First-principles data

Cd1 S2 Se2 Sn3 [R-3m] | MACE-MPA-0 (machine-learned potential) | mean atomic volume 25.2 Å³ per atom
Ag1 Sr5 [P4/mmm] | DFT (LDA) | elastic stiffness c33 35.32 GPa | elastic stiffness c44 18.84 GPa | Voigt-Reuss-Hill Poisson ratio ν_VRH 0.305 | longitudinal acoustic velocity (polycrystalline average) 3.208 km s⁻¹ | transverse acoustic velocity vT in polycrystalline form 1.698 km s⁻¹ | θD from the mean sound velocity 166.2 K